Computed values

PBEsol gives ZnHg3STe3 (space group Pmm2) a computed VBM–CBM gap of 0.0 eV.

PBEsol+DMFT predicts that CoFeSn (space group P6₃/mmc) has a maximum dynamically screened moment of a d shell in the paramagnetic state of 2.128 Bohr magnetons and a maximum short-time (τ = 0) d-shell moment of 2.470 Bohr magnetons.

r²SCAN-L gives Ga₂GeHf₆ (space group P4/mmm) a reflectance at 589 nm of 57.41 %, an index of refraction n for 589 nm light of 3.644, a k at 589 nm of 3.558, an index of refraction n for 193 nm light of 1.321 and a k at 193 nm of 2.132.

r2SCAN gives CaI₂ (calcium iodide) (space group Pnma) a volume per atom of 42 Å^3/atom.

r²SCAN+rVV10 predicts that CCrMoN (space group P3m1) (+2% biaxial strain in the (0001) plane) has a volume per atom of 9 Å^3/atom.

TASK predicts that Na3GaI4 (space group I4/mmm) (+3% uniaxial strain along [110], other dimensions held) has a computed VBM–CBM gap of 3.3 eV.

HSE06 predicts that HfPt₃ (space group Pm-3m) (on the lattice of CrPt3) has a computed VBM–CBM gap of 0.0 eV.

LDA gives Si₄Zr₅ (space group R-3m) (+2.25% biaxial strain in the (0001) plane) a D(E) averaged from about 0.2 eV below to about 0.2 eV above EF of 0.397 states/eV per atom.